Simulation summary

- wurtzite aluminum nitride (space group P63mc, no. 186), carbon on the nitrogen site paired with titanium on the aluminum site: r²SCAN (remark: C_N–Ti_Al(+4) may not be converged) metastable transition level ε(3+/4+) measured from the VBM -0.52 eV
- cubic scandia (space group Ia-3, no. 206), nitrogen on the oxygen site paired with silicon on the scandium site: r²SCAN metastable transition level ε(-/0) measured from the VBM 4.51 eV, metastable transition level ε(2-/-) measured from the VBM 4.35 eV
- α-aluminum oxide (space group R-3c, no. 167), chlorine on the oxygen site: r²SCAN (remark: the host may rearrange around Cl_O(-1)) metastable transition level ε(-/0) measured from the VBM 6.64 eV
- wurtzite zinc oxide (space group P63mc, no. 186), lithium on the zinc site paired with nitrogen on the oxygen site: r²SCAN metastable transition level ε(0/+) measured from the VBM -0.19 eV, metastable transition level ε(-/0) measured from the VBM 0.29 eV
- β-silicon nitride, silicon vacancy paired with oxygen in an interstitial position: HSE06 (remark: v_Si–O_i(0) can rearrange into a lower defect; v_Si–O_i can rearrange into a lower defect) metastable transition level ε(0/+) measured from the VBM 0.23 eV, metastable transition level ε(0/+) measured down from the CBM 5.54 eV
- cubic yttria (space group Ia-3, no. 206), oxygen vacancy paired with an yttrium vacancy: r²SCAN metastable transition level ε(0/+) measured from the VBM 0.25 eV, metastable transition level ε(-/0) measured from the VBM 0.64 eV
- hafnon (hafnium silicate), oxygen vacancy: HSE06 metastable transition level ε(2-/-) measured from the VBM 6.29 eV, metastable transition level ε(2-/-) measured down from the CBM 0.95 eV
- disilicon dinitride oxide (space group Cmc21, no. 36), oxygen-on-nitrogen antisite defect paired with a nitrogen vacancy: HSE06 metastable transition level ε(+/2+) measured from the VBM 2.09 eV, metastable transition level ε(+/2+) measured down from the CBM 4.52 eV, metastable transition level ε(0/+) measured from the VBM 1.85 eV, metastable transition level ε(0/+) measured down from the CBM 4.76 eV